Simulation summary

## Th2CCl3 (C2/m)
r2SCAN+rVV10 results
elastic modulus c11: 60.5 GPa
elastic modulus c12: 15.7 GPa
elastic modulus c13: 16.7 GPa
elastic modulus c22: 99.9 GPa
elastic modulus c23: 34.6 GPa
elastic modulus c33: 78.7 GPa

## Sc4TiRu5 (P4/mmm)
r²SCAN results
L* value: 73
CIELAB a* (+ red, − green): 0.00
CIELAB b*: -2
metric chroma C*ab: 2

## La4N3 (R-3m)
r2SCAN+rVV10 results
magnetization: 0.035 T
P(EF): -25 %

## Sr3Th2PuAs6 (C2/m)
r2SCAN+rVV10 results
average Sr Bader charge: 1.43 e
average Th Bader charge: 2.02 e
average Pu Bader charge: 1.64 e
average As Bader charge: -1.66 e